Calculations on LaAuIn [P-6m2] with r2SCAN meta-GGA yield a formation energy of -0.8 eV/atom. With r2SCAN meta-GGA, we obtain for Li4SnO4 [Cmcm, no. 63] a formation energy of -2.0 eV/atom. Calculations on V2TeI2 [P-3m1, no. 164] with r2SCAN+rVV10 yield a volume of 28 Å³/atom. With r2SCAN meta-GGA, we obtain for YNi4Hg [F-43m, no. 216] (remark: the magnetic order is undecided) a net magnetic moment of 0.1 μB/atom. With r2SCAN+rVV10, we obtain for RbP2N3S [Pma2, no. 28] a net magnetic moment of 0.0 μB/atom. Calculations on LiCoH3 [Pm-3m, no. 221] with r2SCAN meta-GGA yield a formation energy of -0.2 eV/atom. Calculations on BaMn3P3 [Pmm2, no. 25] with r2SCAN meta-GGA yield a net magnetic moment of 0.6 μB/atom. With DFT (PBE), we obtain for Hf3Au2 [P42/mnm] a calculated band gap of 0.0 eV.